First-principles data

CuScSnS4 (space group Imma, orthorhombic) was studied in DFT-r2SCAN, where its mean Bader charge (Cu) equals 0.62 e, its mean Bader charge (Sc) equals 1.88 e, its mean Bader charge (Sn) equals 1.66 e and its mean Bader charge (S) equals -1.04 e.
Zr3CrAl3Ge2 (space group P-62m, hexagonal) was studied in DFT-r2SCAN, where its mean Bader charge (Zr) equals 1.31 e, its mean Bader charge (Cr) equals -1.51 e, its mean Bader charge (Al) equals 0.71 e and its mean Bader charge (Ge) equals -2.26 e.